DFT results

Mo₅W₃ (Pmmm), neutral vacant Mo site (site 1 of 4), W-rich environment, 32 atoms per supercell by DFT (PBEsol) (remark: doubtful: it includes the strain energy of another functional's geometry) -> formation energy 3.57 eV
Al₂NP(11-20) (P3m1), 8.7 Å thick film by DFT (PBE) -> surface energy 0.28 J/m²
SnSi2 (I-4m2), (100) surface, 8.2 Å film, hydrogen-capped by PBE0@PBE -> calculated smallest direct gap 2.107 eV
Al₃In₂P₅(100) (Imm2), 6.0 Å thick film by MACE-MPA-0 (machine-learned potential) -> surface energy 0.71 J/m²
AlMg (R-3m) by DFT (PBE) -> lattice constant a 3.054 Å, lattice constant c 14.51 Å
ZrTiO4 (C2/m), (100) surface, 12.1 Å film by WC -> electron affinity 4.27 eV
Cu3Au-type Pt₃Mn(111), 11.2 Å thick film by DFT (PBEsol) -> spin polarisation near the Fermi level 9.53 %, largest spin moment on one atom 3.910 μB
cobalt metal, slab cut parallel to the (111) plane, t ≈ 8 Å, outermost Co atoms replaced with Fe by DFT (PBEsol) -> net magnetic moment 2.06 μB per atom